DFT-r2SCAN run on Mn3Al9Si(10-10) surface (space group P63/mmc), terminated by 2 Al over 2 Al and Mn finished: outer atoms move out from slab middle (Al) = -0.02 Å